DFT results

Mg2Si2P3Sb (C2) was studied in r²SCAN (remark: doubtful), where its low-frequency dielectric constant equals 11.
Within GGA-PBEsol, Ba2H3Cl (P-3m1) is found to have an electron effective mass of 0.53 m_e.
Ti2GeN (R-3m) was studied in HISS, where its theoretical electronic band gap equals 0.0 eV.
Cs2K2Na3LiTe4 (Fmm2) was studied in vdW-DF2, where its electron effective mass equals 0.22 m_e.